Calculated properties

BN [F-43m], carbon-magnesium pair (C<sub>B</sub>–Mg<sub>B</sub>), charge +1, spin 1/2, about Cs symmetry, nucleus: B with 4 N at 1.52 to 1.57 Å, 1.52 Å from the atom with the most spin by DD-PBE0 on HSE06 geometries => isotropic ¹¹B hyperfine coupling a -17.4 MHz, axial ¹¹B hyperfine coupling b (A∥ = a + 2b) 1.42 MHz, quadrupole coupling eQVzz/h of ¹¹B 0.39 MHz, net spin on the atom (in its Voronoi cell) -0.005 electrons